Calculated properties

SiSe (space group Cmc2_1), atomically thin sheet, 1-layer slab by vdW-DF-cx → IP 5.10 eV
In7GaAs6Sb2 (space group Pm), neutral In vacancy (V_In) (site 2 of 7), supercell size: 32 atoms, reference: pure elements by r2SCAN+D3(BJ) (remark: doubtful) → defect formation energy 2.81 eV
B20 CoSi (space group P2_13), Be-on-Co substitution (Be_Co), 1/16 substitution by PBEsol+DMFT → largest long-lived d-shell local moment in the paramagnetic state 0.090 Bohr magnetons, largest instantaneous d-shell moment m_inst 1.316 Bohr magnetons
MoPAs (space group C2/m), (110) facet, 8.9 Å thick film by r2SCAN+SOC → work function 4.81 eV